DFT results

1. AlIr₄Fe₂Mg (space group P4mm, tetragonal), (104) facet: r²SCAN specific surface energy 2.47 J/m2
2. nitrogen(IV) oxide (space group P1, triclinic), (100) facet: r²SCAN+rVV10 (remark: may be polar) specific surface energy 0.31 J/m2
3. In2BiSb (space group Cmmm), (331) surface: r²SCAN+rVV10 (remark: perhaps lowered by a distortion) specific surface energy 0.38 J/m2
4. Fe₇Nb₄Zr₂ (space group R3̄m, rhombohedral), (101̄4) facet: r²SCAN specific surface energy 2.55 J/m2
5. CuMnBaAsTe (space group P4/nmm, tetragonal), (103) facet: r²SCAN+rVV10 specific surface energy 0.60 J/m2
6. SnCo₂Br₆ (space group I4mm, tetragonal), (112) facet: r²SCAN+rVV10 (remark: perhaps lowered by a distortion) specific surface energy 0.23 J/m2
7. Sc2Zr2O7 (space group Amm2), (011) surface: r²SCAN specific surface energy 0.95 J/m2
8. Hf3Ta3Bi2 (space group R32), (21-31) surface: r²SCAN specific surface energy 1.49 J/m2
9. LiCuBe4 (space group F-43m), (100) surface: r²SCAN specific surface energy 2.17 J/m2
10. Zn₄CdNi₃ (space group I4̄2m, tetragonal), (001) facet, spin polarisation off: r²SCAN+rVV10 (remark: perhaps lowered by a distortion) specific surface energy 0.36 J/m2
11. InSn2As (space group Pmmn), (122) surface: r²SCAN+rVV10 specific surface energy 0.71 J/m2
12. LiCa4B3N6 (space group Im-3m), (110) surface: r²SCAN (remark: may be polar) specific surface energy 1.59 J/m2